According to PBEsol, Au3 Cu1 Re1 (space group C2/c) has an electronic density of states near the Fermi level (within about 0.2 eV) of 0.821 states/eV per atom, a spin polarization around the Fermi energy of 1.86 % and a maximum site-projected spin moment of 0.996 μ_B.

According to AM05, Sn1 Sr2 Te5 (space group Cm) (remark: doubtful: it includes the strain energy of another functional's geometry) has a heat of formation of -0.8 eV/atom.

According to PBEsol, Al1 B1 N2 (space group Pca2_1) ((001) in-plane biaxial strain of +1.5%) has a calculated electronic band gap of 4.0 eV.

At the PBEsol level, Ca4 In3 Mg1 (space group R-3m) shows a compression modulus of 36 GPa.

According to PET-MAD-S 1.6 (machine-learned potential), La1 Sb1 Zn1 (space group P6_3/mmc) (remark: doubtful: it relaxed to a cell whose proportions differ from the given one's by over 8%) has a Voigt–Reuss–Hill shear modulus of 26.68 GPa, a VRH-averaged elastic modulus E of 68.74 GPa, an elastic stiffness constant C11 of 89.14 GPa, an elastic stiffness constant C12 of 46.71 GPa, an elastic stiffness constant C13 of 38.79 GPa and an elastic stiffness constant C33 of 67.39 GPa.

At the SCAN level, La1 Pb1 Ru1 Si1 (space group P2_1/m) shows an electronic density of states near the Fermi level (within about 0.2 eV) of 0.369 states/eV per atom.

According to r2SCAN, Br5 Cs2 Ir1 (space group P4/mmm) has a unit cell dimension a of 7.648 angstrom, a unit cell dimension c of 5.184 angstrom, a theoretical density of 4.696 g/cm³ and an average distance from each atom to its closest neighbor of 2.827 angstrom.

At the PBEsol level, CoNi3Fe4 (space group R3m) shows a total magnetic moment per atom of 1.6 μB/atom.

According to LDA, Al2 Ca2 Se5 (space group P-3m1) has an average electron effective mass of 0.18 mₑ.

In the lab, GaP (phase not stated) shows a band gap of 2.34 eV (77 K, indirect). At the MN12-SX level, B1 gallium phosphide shows a calculated electronic band gap of 0.0 eV.

At the LDA level, WRhNi2 (space group I4/mmm) shows a calculated electronic band gap of 0.0 eV.

According to PBEsol, Fe5 Ge2 (space group Ibam) ((001)-plane biaxial strain: +2%, cell clamped out of plane) has a total magnetic moment per atom of 1.4 μB/atom.